Zn3BeSe4 (space group I-42m) by HSE06 with spin-orbit coupling → excess of the least direct gap over the band gap by HSE06 with spin-orbit coupling 0.00 eV, narrowing of HSE06's band gap by spin-orbit coupling 0.14 eV